Simulation summary

Crystal; Space group; System; Functional; Remark; Result; lab value
rhombohedral ZnAl intermetallic; R-3m, No. 166; -; WC; -; "average DOS within approximately ±0.2 eV of the Fermi level 0.315 states/eV per atom; average band velocity magnitude at EF 14.41 10⁵ m/s"; -
aragonite (CaCO3); -; -; LDA; doubtful; harmonic mean of the directional hole effective masses 1.465 m_e; -
monoclinic Ti7HfSi7Ge; Pm, No. 6; at 3 GPa; MS2; -; average DOS within approximately ±0.4 eV of the Fermi level 0.353 states/eV per atom; -
trigonal CoRhNiAl3 intermetallic; P3m1, No. 156; -; PBEsol; -; "average DOS within approximately ±0.2 eV of the Fermi level 0.631 states/eV per atom; spin polarization near EF -3.71 %; largest atomic spin magnetic moment 0.341 μ_B; direction-averaged ωp 5.149 eV; bare in-plane plasma frequency ωp,ab 5.138 eV; ħω_p,c 5.170 eV"; -
SnGeSe2; -; sheet, +4% biaxial strain in its plane; revTPSS; -; average electron effective mass 0.23 m_e; -
Ni2InGe; Fm-3m; -; RPBE; -; "average DOS within approximately ±0.2 eV of the Fermi level 0.427 states/eV per atom; average band velocity magnitude at EF 5.615 10⁵ m/s"; -
Mg3Ru2; P4132; -1% biaxial strain in the (001) plane; PBE; -; "average DOS within approximately ±0.4 eV of the Fermi level 0.520 states/eV per atom; energy relative to the unstrained structure 1.820 meV/atom; avg. in-plane stress (+ = tension) -1.686 GPa"; -
tetragonal potassium niobium oxide (K3NbO8); I-42m, No. 121; -; r2SCAN; doubtful: it includes the strain energy of another functional's geometry; formation energy from the elements -1.6 eV atom⁻¹; -
hexagonal gadolinium iron cobalt carbide (GdFeCo3C); P6/mmm, No. 191; -; PBE+U; -; "lattice parameter a 5.075 Å; unit cell dimension c 6.645 Å"; -
orthorhombic PbMg7Se6Te2; Amm2, No. 38; -; PET-OMat-S (machine-learned potential); -; lowest zone-center optical phonon frequency (negative if imaginary) 23.64 cm-1; -
tetragonal silver indium molybdenum oxide (AgInMo2O8); I-4, No. 82; -; PBE; -; "lattice parameter a 5.165 Å; unit cell dimension c 11.46 Å; theoretical density 5.893 g/cc; nearest-neighbor distance averaged over all atoms 1.897 Å; shortest O–X distance (X in the first shell) 1.797 Å; maximum distance from O to its first-shell neighbors 1.798 Å"; -
zinc-blende AlAs; F-43m; -; HSE06@PBE; -; theoretical band gap 2.1 eV; band gap 2.16 eV (cubic, indirect)